compound & symmetry & system & method & remark & substitution energy E$_{sub}$ [eV] \\
\hline
WMoSTe3 & P3m1 & Bi substituting for Mo, 1 in 4 & DFT-LDA & doubtful: it includes the strain energy of another functional's geometry & 3.63 \\